With r2SCAN meta-GGA, we obtain for a freestanding (10-11) thin film (t = 1.05 nm) of rhenium [P6_3/mmc] (10 atomic layers, Re termination top and bottom, bulk-truncated d12 = 0.35 Å) an optimized spacing between layers 1 and 2, counted from the top surface of 0.312 angstrom, an optimized spacing between layers 2 and 3, counted from the top surface of 1.754 angstrom and an optimized spacing between layers 3 and 4, counted from the top surface of 0.251 angstrom. Calculations on a freestanding (001) thin film (t = 2.34 nm) of tantalum arsenide [I4_1md] (16 atomic planes, top and bottom surfaces differ, upper one terminated by Ta) with r2SCAN meta-GGA (remark: the relaxation wasn't fully converged; magnetic here, unlike the bulk, perhaps spuriously) yield an optimized spacing between layers 1 and 2, counted from the top surface of 0.746 angstrom, an optimized spacing between layers 2 and 3, counted from the top surface of 1.997 angstrom and an optimized spacing between layers 3 and 4, counted from the top surface of 0.976 angstrom. Calculations on a freestanding (001) thin film (t = 1.11 nm) of Al3Hf [I4/mmm] (Al3Ti-type (D022), 5 atomic planes, Al-terminated top and bottom) with r2SCAN meta-GGA yield an optimized spacing between layers 1 and 2, counted from the top surface of 2.129 angstrom, an optimized spacing between layers 2 and 3, counted from the top surface of 2.171 angstrom and an optimized spacing between layers 3 and 4, counted from the top surface of 2.171 angstrom.